Simulation summary

- polar orthorhombic (Pca21) ZrO2 with In on 6.25% of the cation sites and compensating vacancies on 1.56% of the O sites, stress-free, one quasi-random Zr30In2O63 cell: PBEsol (remark: not checked against measurements) Hill bulk modulus 205 GPa, Hill shear modulus 96 GPa
- yttrium and vanadium co-doped tetragonal-phase ZrO₂ (P42/nmc), at 3.12% and 3.12% of cation sites, respectively, unstressed, disorder represented by a single Zr₃₀YVO₆₄ quasirandom cell: r2SCAN+rVV10 (remark: not checked against measurements) Hill bulk modulus 189 GPa, Hill shear modulus 67 GPa
- polar orthorhombic (Pca21) ZrO2 with Se on 6.25% of the anion sites, σ = 0, Zr₃₂O₆₀Se₄ supercell: LDA (remark: not checked against measurements) Hill bulk modulus 198 GPa, Hill shear modulus 86 GPa
- Pca2₁ HfO₂ with 6.25% Sc on cation sites and 3.12% F on anion sites, unstressed, disorder represented by a single Hf₃₀Sc₂O₆₂F₂ quasirandom cell: PBEsol (remark: not checked against measurements) Hill bulk modulus 216 GPa, Hill shear modulus 110 GPa
- Mg,Nb-codoped polar orthorhombic ZrO₂ (Pca2₁) with 3.12% Mg and 6.25% Nb on the cation sites, unstressed, disorder represented by a single Zr₂₉Nb₂MgO₆₄ quasirandom cell: r2SCAN (remark: not checked against measurements) Hill bulk modulus 193 GPa, Hill shear modulus 102 GPa
- polar Pca2₁ phase of Hf₀.₅Zr₀.₅O₂ with 9.38 cat.% Co and compensating vacancies on 4.69% of O sites, unstressed, disorder represented by a single Zr₁₅Hf₁₄Co₃O₆₁ quasirandom cell: r2SCAN+rVV10 (remark: not checked against measurements) Hill bulk modulus 198 GPa, Hill shear modulus 83 GPa
- polar orthorhombic (space group No. 29) ZrO₂ co-substituted with Al (12.5% of cation sites) and Si (6.25% of cation sites) plus compensating O-site vacancies (3.12% of O sites), unstressed, disorder represented by a single Zr₂₆Al₄Si₂O₆₂ quasirandom cell: r2SCAN (remark: not checked against measurements; the polar phase is strongly distorted; uncertain, as one strain is very soft) Hill bulk modulus 150 GPa, Hill shear modulus 50 GPa
- Y,W-codoped polar orthorhombic Hf₀.₅Zr₀.₅O₂ (Pca2₁) with 12.5% Y and 6.25% W on the cation sites, unstressed, disorder represented by a single Hf₁₃Zr₁₃Y₄W₂O₆₄ quasirandom cell: PBEsol (remark: not checked against measurements) Hill bulk modulus 187 GPa, Hill shear modulus 94 GPa
- cation–anion co-doped tetragonal ZrO₂ (P42/nmc) with Sc on 6.25% of cation sites and F on 3.12% of anion sites, unstressed, disorder represented by a single Zr₃₀Sc₂O₆₂F₂ quasirandom cell: r2SCAN+rVV10 (remark: not checked against measurements) Hill bulk modulus 186 GPa, Hill shear modulus 73 GPa
- polar orthorhombic (space group No. 29) ZrO₂ co-substituted with La (3.12% of cation sites) and Gd (3.12% of cation sites) plus compensating O-site vacancies (1.56% of O sites), unstressed, disorder represented by a single Zr₃₀LaGdO₆₃ quasirandom cell: HSE06 (remark: not checked against measurements) Hill bulk modulus 196 GPa, Hill shear modulus 99 GPa
- monoclinic (P21/c) HfO₂ where Y and Sc occupy 3.12% and 3.12% of the cation sites and compensating vacancies occupy 1.56% of the O sites, unstressed, disorder represented by a single Hf₃₀YScO₆₃ quasirandom cell: r2SCAN+rVV10 (remark: not checked against measurements) Hill bulk modulus 189 GPa, Hill shear modulus 101 GPa
- monoclinic (P21/c) HfO2 with La on 6.25% of the cation sites and F on 3.12% of the anion sites, stress-free, one quasi-random Hf30La2O62F2 cell: r2SCAN+rVV10 (remark: not checked against measurements) Hill bulk modulus 170 GPa, Hill shear modulus 89 GPa
- Sn-substituted Pca2₁ Hf₀.₅Zr₀.₅O₂, 6.25% of cation sites, unstressed, disorder represented by a single Hf₁₅Zr₁₅Sn₂O₆₄ quasirandom cell: r2SCAN+rVV10 (remark: not checked against measurements) Hill bulk modulus 205 GPa, Hill shear modulus 112 GPa
- polar Pca2₁ phase of Hf₀.₅Zr₀.₅O₂ with 12.5 cat.% Y and compensating vacancies on 3.12% of O sites, unstressed, disorder represented by a single Hf₁₄Zr₁₄Y₄O₆₂ quasirandom cell: HSE06 (remark: not checked against measurements) Hill bulk modulus 200 GPa, Hill shear modulus 90 GPa
- Mg-doped monoclinic Hf₀.₅Zr₀.₅O₂ (P21/c) with 3.12% of cation sites doped, charge-compensating O vacancies on 1.56% of O sites and uncompensated O vacancies on a further 3.12%, unstressed, disorder represented by a single Zr₁₆Hf₁₅MgO₆₁ quasirandom cell: r2SCAN+rVV10 (remark: not checked against measurements) Hill bulk modulus 180 GPa, Hill shear modulus 91 GPa
- polar orthorhombic (space group No. 29) ZrO₂ co-substituted with Gd (12.5% of cation sites) and Ti (6.25% of cation sites) plus compensating O-site vacancies (3.12% of O sites), unstressed, disorder represented by a single Zr₂₆Gd₄Ti₂O₆₂ quasirandom cell: PBEsol (remark: not checked against measurements; the polar phase is strongly distorted) Hill bulk modulus 198 GPa, Hill shear modulus 84 GPa
- ZrO₂ in the polar orthorhombic Pca2_1 structure with Al replacing 6.25% of the cations and O vacancies on 1.56% (compensating) and 3.12% (uncompensated) of the O sites, unstressed, disorder represented by a single Zr₃₀Al₂O₆₁ quasirandom cell: PBEsol (remark: not checked against measurements) Hill bulk modulus 199 GPa, Hill shear modulus 86 GPa
- Al,Ta-codoped polar orthorhombic HfO₂ (Pca2₁) with 3.12% Al and 3.12% Ta on the cation sites, unstressed, disorder represented by a single Hf₃₀AlTaO₆₄ quasirandom cell: LDA (remark: not checked against measurements) Hill bulk modulus 231 GPa, Hill shear modulus 117 GPa
- monoclinic (P21/c) ZrO2 with Dy on 12.5% of the cation sites and compensating vacancies on 3.12% of the O sites, stress-free, one quasi-random Zr28Dy4O62 cell: r2SCAN+rVV10 (remark: not checked against measurements) Hill bulk modulus 179 GPa, Hill shear modulus 84 GPa
- monoclinic (P21/c) Hf0.5Zr0.5O2 with Al on 3.12% of the cation sites, Ga on 3.12% of the cation sites and compensating vacancies on 1.56% of the O sites, stress-free, one quasi-random Hf15Zr15AlGaO63 cell: r2SCAN+rVV10 (remark: not checked against measurements) Hill bulk modulus 186 GPa, Hill shear modulus 90 GPa
- Pca2₁ HfO₂ with 6.25% V on cation sites and 3.12% N on anion sites, unstressed, disorder represented by a single Hf₃₀V₂O₆₂N₂ quasirandom cell: PBEsol (remark: not checked against measurements) Hill bulk modulus 179 GPa, Hill shear modulus 100 GPa
- monoclinic ZrO₂ (P21/c) alloyed with La and Nb at 3.12% and 3.12% of the metal sites, respectively, unstressed, disorder represented by a single Zr₃₀LaNbO₆₄ quasirandom cell: r2SCAN+rVV10 (remark: not checked against measurements) Hill bulk modulus 158 GPa, Hill shear modulus 91 GPa
- Sc,Nb-codoped polar orthorhombic HfO₂ (Pca2₁) with 6.25% Sc and 6.25% Nb on the cation sites, unstressed, disorder represented by a single Hf₂₈Sc₂Nb₂O₆₄ quasirandom cell: HSE06 (remark: not checked against measurements) Hill bulk modulus 210 GPa, Hill shear modulus 115 GPa
- polar orthorhombic (Pca21) HfO2 with Sc on 6.25% of the cation sites, compensating vacancies on 1.56% of the O sites and uncompensated vacancies on 3.12% of the O sites, stress-free, one quasi-random Hf30Sc2O61 cell: r2SCAN+rVV10 (remark: not checked against measurements) Hill bulk modulus 216 GPa, Hill shear modulus 109 GPa
- tetragonal (P42/nmc) Hf0.5Zr0.5O2 with Gd on 12.5% of the cation sites, Ti on 6.25% of the cation sites and compensating vacancies on 3.12% of the O sites, stress-free, one quasi-random Hf13Zr13Gd4Ti2O62 cell: r2SCAN+rVV10 (remark: not checked against measurements; the tetragonal cell is distorted, and is tetragonal only on average) Hill bulk modulus 159 GPa, Hill shear modulus 51 GPa
- polar orthorhombic (Pca21) Hf0.5Zr0.5O2 with Al on 6.25% of the cation sites and Ta on 6.25% of the cation sites, stress-free, one quasi-random Hf14Zr14Al2Ta2O64 cell: PBEsol (remark: not checked against measurements) Hill bulk modulus 198 GPa, Hill shear modulus 101 GPa
- ZrO₂ in the polar orthorhombic Pca2_1 structure with Sc replacing 6.25% of the cations and O vacancies on 1.56% (compensating) and 3.12% (uncompensated) of the O sites, unstressed, disorder represented by a single Zr₃₀Sc₂O₆₁ quasirandom cell: r2SCAN (remark: not checked against measurements) Hill bulk modulus 197 GPa, Hill shear modulus 95 GPa
- ZrO₂:Nd (12.5 cat%) in the monoclinic P21/c phase with compensating V_O on 3.12% of sites, unstressed, disorder represented by a single Zr₂₈Nd₄O₆₂ quasirandom cell: r2SCAN+rVV10 (remark: not checked against measurements) Hill bulk modulus 171 GPa, Hill shear modulus 81 GPa
- Fe-doped, O-deficient tetragonal HfO₂ (P42/nmc) with Fe on 6.25% of cation sites and compensating vacancies on 1.56% of O sites, unstressed, disorder represented by a single Hf₃₀Fe₂O₆₃ quasirandom cell: r2SCAN+rVV10 (remark: not checked against measurements; the tetragonal cell is distorted, and is tetragonal only on average) Hill bulk modulus 202 GPa, Hill shear modulus 76 GPa
- polar orthorhombic (space group No. 29) HfO₂ co-substituted with Gd (12.5% of cation sites) and Ti (6.25% of cation sites) plus compensating O-site vacancies (3.12% of O sites), unstressed, disorder represented by a single Hf₂₆Gd₄Ti₂O₆₂ quasirandom cell: LDA (remark: not checked against measurements; the polar phase is strongly distorted) Hill bulk modulus 223 GPa, Hill shear modulus 95 GPa
- polar orthorhombic (space group No. 29) Hf₀.₅Zr₀.₅O₂ co-substituted with Ga (6.25% of cation sites) and Sc (6.25% of cation sites) plus compensating O-site vacancies (3.12% of O sites), unstressed, disorder represented by a single Hf₁₄Zr₁₄Ga₂Sc₂O₆₂ quasirandom cell: r2SCAN+rVV10 (remark: not checked against measurements; a more distorted form of the stress-free polar phase is lower) Hill bulk modulus 192 GPa, Hill shear modulus 90 GPa
- polar Pca2₁ phase of ZrO₂ with 6.25 cat.% Dy and compensating vacancies on 1.56% of O sites, unstressed, disorder represented by a single Zr₃₀Dy₂O₆₃ quasirandom cell: r2SCAN+rVV10 (remark: not checked against measurements) Hill bulk modulus 206 GPa, Hill shear modulus 99 GPa